Simulation summary

Formula, Space group, System, Method, Result
CuSb2GaSe5, P3m1, -, optB88-vdW, N(E) within ~0.2 eV of E_F 0.225 states/eV per atom
monoclinic HfTa4C5, C2/m, +1.5% [010]/[001] shear strain, GGA-PBEsol, N(E) within ~0.2 eV of E_F 0.276 states/eV per atom; E_strained − E_unstrained 2.119 meV/atom; σ_shear 4.026 GPa